Computed values

Crystal & Space group & Functional & Remark & Result & experimental value \\
\hline
Pb5ZnS4Se2 & Amm2 & MACE-MPA-0 (machine-learned potential) & doubtful: it includes the strain energy of another functional's geometry & formation energy per atom -0.40 eV atom⁻¹ & - \\
TiNbFe$_4$ & #216 & SevenNet-0 (machine-learned potential) & - & bulk modulus B 137 GPa & - \\
ZnCo & #221 & PET-OMat-S (machine-learned potential) & - & formation energy per atom 0.04 eV atom⁻¹ & - \\
SrPbTi$_2$O$_6$ & #123 & HSEsol & - & theoretical band gap 3.17 eV & Pb0.5Sr0.5TiO3 (alloy): optical gap = 3.55 eV (film) \\